N at the Σ5 twist boundary on the (001) plane of bcc Mo, 1.01 solute atoms per nm² by DFT (r2SCAN) (remark: this method missed its lab check) -> E_seg at the most stable site (reference: most stable site in bulk Mo, negative = bound) -2.70 eV